Task: estimate the HISS result for the lithium interstitial in monoclinic HfO2 [P21/c] (total spin moment of 0 μB in the +1 charge state and 1 μB in the 0 charge state) (remark: one charge is never the lowest (negative U)).
Answer: generalized coordinate change ΔQ, charge states +1/0 2.44 amu^½ Å and max. atomic displacement, +1/0 0.20 Å

Task: estimate the r²SCAN result for a carbon dopant on an oxygen site in α-quartz SiO2 (total spin moment of 2 μB in the 0 charge state and 1 μB in the -1 charge state).
Answer: generalized coordinate change ΔQ, charge states 0/-1 2.08 amu^½ Å and max. atomic displacement, 0/-1 0.29 Å

Q: What does DD-r²SCAN give for Rh on Si's site in diamond cubic Si [Fd-3m] (net spin 0 μB at charge +1 and 1 μB at charge 0)?
A: The generalized coordinate change ΔQ, charge states +1/0 is 2.25 amu^½ Å and the max. atomic displacement, +1/0 is 0.14 Å.

Q: What does DD-r²SCAN give for an osmium dopant on a silicon site in β-Si3N4 [P63/m] (total spin moment of 1 μB in the +1 charge state and 0 μB in the 0 charge state)?
A: The generalized coordinate change ΔQ, charge states +1/0 is 1.74 amu^½ Å and the max. atomic displacement, +1/0 is 0.11 Å.